Simulation summary

ordered Rb0.5Na0.5InBr2 (#10) by DFT (PBEsol) → transverse speed of sound in a polycrystal 1.328 km/s, elastic Debye temperature 136.7 K
Sc2AlN3 (Cmcm) by DFT (PBEsol) → transverse speed of sound in a polycrystal 6.202 km/s, elastic Debye temperature 936.3 K
Rb2TiBrCl5 (#107) by PET-OMAD-S (machine-learned potential) → transverse speed of sound in a polycrystal 1.520 km/s, elastic Debye temperature 165.9 K
Zr3Te2Se (#155) by HSE06 hybrid DFT → transverse speed of sound in a polycrystal 3.005 km/s, elastic Debye temperature 352.1 K
CaHg3F8 (#221) by r2SCAN meta-GGA → transverse speed of sound in a polycrystal 1.784 km/s, elastic Debye temperature 248.1 K
ordered K0.5Rb1.5TlI3 (#5) by DFT (PBEsol) → transverse speed of sound in a polycrystal 1.131 km/s, elastic Debye temperature 106.0 K
ordered Mg0.5Cd0.5Se0.25S0.75 (#25) by PET-OMat-S (machine-learned potential) → transverse speed of sound in a polycrystal 2.832 km/s, elastic Debye temperature 344.7 K
PbCoCu2O4 (#123) by DFT (PBEsol) → transverse speed of sound in a polycrystal 1.991 km/s, elastic Debye temperature 282.5 K
ordered Ga0.5Al0.5As (#11) by DFT (PBEsol) → transverse speed of sound in a polycrystal 2.921 km/s, elastic Debye temperature 338.3 K
MgZnCdS3 (#1) by r2SCAN meta-GGA → transverse speed of sound in a polycrystal 2.510 km/s, elastic Debye temperature 297.7 K
Ca2ZnPAs (#36) by DFT (PBEsol) → transverse speed of sound in a polycrystal 3.069 km/s, elastic Debye temperature 360.5 K
In4AuSb2As3 (#44) by MACE-MPA-0 (machine-learned potential) → transverse speed of sound in a polycrystal 1.683 km/s, elastic Debye temperature 179.1 K